HfZrNbN3 (space group P-3m1, trigonal)
functional: DFT (PBE)
average DOS within approximately ±0.4 eV of the Fermi level: 0.395 states/eV per atom

In2AlP3 (space group P3m1)
functional: r2SCAN+rVV10
remark: without LO-TO splitting
highest optical phonon frequency at Γ: 437 cm-1

zirconium nitride (space group P63/mmc, hexagonal), (0001) plane strained biaxially by -1.5%
functional: PET-OMat-S (machine-learned potential)
minimum optical phonon frequency ω_min at the Γ point (imaginary modes negative): 170.8 cm-1

HfZr2N3 (space group C2/m, monoclinic)
functional: DFT (PBEsol)
average DOS within approximately ±0.4 eV of the Fermi level: 0.299 states/eV per atom
energy relative to the C2/m ordering with 44% unlike pairs: -0.095 meV/atom